Calculated properties

Within r²SCAN, a dilute Hf solute in In in I4/mmm is found to have an enthalpy of solution of Hf substituting for In of 0.09 eV, an enthalpy of solution of Hf substituting for In at the solubility limit of 0.97 eV and a change in supercell volume on replacing one indium atom with hafnium of -17.1 Å³.